Simulation summary

Crystal, Case, Theory, Effective coordination number of Lu, Mean Lu bond length [Å], Effective coordination number of Hf, Mean Hf bond length [Å], Effective coordination number of O, Mean O bond length [Å]
monoclinic (P21/c) HfO2 with Lu on 6.25% of the cation sites and compensating vacancies on 1.56% of the O sites, "clamped to the polar phase's (001) plane at +2% biaxial strain, in its own lowest orientation, one quasi-random Hf30Lu2O63 cell", r2SCAN+rVV10, 6.3, 2.197, 6.6, 2.123, 3.4, 2.128